Simulation summary

According to RPBE, an undercoordinated In with one dangling bond, two bonds to P and one to O near the interface of Al2O3-capped, In-terminated InP(001) (0.4 Å into the InP from interface 2, the lower cation-terminated (001) face of InP against Al2O3, total charge 0, reaction: In-H + H′2 → In-H′ + HH′) (remark: one path at one site in one model; the products have a lower arrangement; not checked against measurements) has a reverse barrier of 0.37 eV and a reaction energy (final less initial state) of 0.27 eV.
At the r²SCAN+rVV10 level, a single Co atom adsorbed at the B step edge (triangular microfacet) of Ru(0001) (remark: the program warned about an electronic state; the slab's magnetism may be an artefact) shows an energy at the step's foot relative to the terrace of -0.663 eV.
At the HSE06 on r²SCAN geometries level, a Zn atom (bonded to 4 O; 3.76 Å from the defect) at an O vacancy holding one H (charge +1; as H on metal; the missing O was bonded to 2 Ga and 1 Zn; nearest metals Ga at 1.9 Å, Zn at 2.0 Å, Ga at 2.5 Å, Ga at 2.5 Å and Zn at 3.5 Å) in amorphous Ga-Zn-O with Ga:Zn = 2:1 (remark: such values missed their lab check; a learned potential made the glass; includes a lasting rearrangement of the glass) shows a quadrupole coupling C_Q of ⁶⁷Zn of 23.2 MHz.
At the LC-ωPBE-D3(BJ)/SMD//B3LYP-D4 level, the Si–H bond-breaking reaction of the model silicon cluster Si(SiH3)3-H with OH⁻ in water (1 explicit waters beyond the reactants, c(etchant) = 1 mol/L, associative) (remark: this method missed its lab check; with so few waters the separated reactants lie too high, so the etchant seems too reactive) shows a Gibbs energy of the reactant complex relative to the separated reactants (25 °C) of 29.5 kJ/mol, a Gibbs energy of the first transition state relative to the separated reactants (Si-O forms, 25 °C) of 41.0 kJ/mol, a Gibbs energy of the intermediate relative to the separated reactants (adduct, 25 °C) of 22.6 kJ/mol, a Gibbs energy of the second transition state relative to the separated reactants (Si-H breaks and H transfer, 25 °C) of 57.8 kJ/mol and a Gibbs energy of the product complex relative to the separated reactants (25 °C) of -51.6 kJ/mol.
According to r²SCAN on r²SCAN+rVV10 geometries, a surface Si atom (bonded to 3 Si, and to Al of the adsorbate; 1.0 Å below the adsorbate-free surface's top heavy atom; one of 2 alike) beside reacted AlMe3 (split into C2H6Al (on Si) and CH3 (on Si)) on bare silicon (111) in the adatom and rest-atom (2×2) reconstruction (θ = 0.65 nm⁻²) (remark: the real surface's full reconstruction is left out; other products may be lower) has a Bader charge of Si (ground state) of -0.27 e and a Bader charge of Si (with the core hole, counting its charge) of -1.39 e.
At the r²SCAN on HSE06 geometries level, Ge on Y's site next to Ge on Y's site in cubic Y2O3 (Ia-3) (charge +1, spin 1/2, on the Y site with 6 O at a mean 2.28 Å and the Y site with 6 O at a mean 2.28 Å, about C1 symmetry, nucleus: O with 3 Y at 2.17 to 2.23 Å, 2.6 Å from the atom with the most spin) (remark: this charge is never the stable one) shows a quadrupole coupling eQVzz/h of ¹⁷O of -2.13 MHz and a net spin on the atom (in its Voronoi cell) of 0.081 electrons.
According to ωB97M-V/SMD//B3LYP-D4, the aqueous cleavage of the Ge-Si bond of GeH(SiH3)(OH)-SiH3 (a cluster model of SiGe) by F⁻ with NH4⁺ (3 further explicit waters, etchant at 1 mol/L, its parts already together, direct path with no adduct) (remark: this method missed its lab check) has a Gibbs energy of the reactant complex relative to the separated reactants (25 °C) of 26.7 kJ/mol, a Gibbs energy of the intermediate relative to the separated reactants (with the bond broken and a new group on the center, 25 °C) of 131.5 kJ/mol, a Gibbs energy of the second transition state relative to the separated reactants (H transfer, 25 °C) of 133.7 kJ/mol and a Gibbs energy of the product complex relative to the separated reactants (25 °C) of 12.2 kJ/mol.
At the DFT-r2SCAN level, an In atom (bonded to 5 O; 2.98 Å from the defect) at interstitial H (charge +1; as a hydroxyl; nearest metals Zn at 2.4 Å, Zn at 2.4 Å, In at 2.6 Å, Ga at 2.7 Å and In at 2.9 Å) in amorphous In-Ga-Zn-O (In:Ga:Zn = 5:1:6) (remark: not checked against measurements; a learned potential made the glass; without the cell's charged background, about 0.2 eV higher per unit of positive charge; with the core hole its sign may differ) shows an initial-state In 1s binding-energy shift (relative to its element's mean in the defect-free film) of 0.16 eV and an initial-state In 1s binding-energy shift (relative to the same atom without the defect) of -0.04 eV.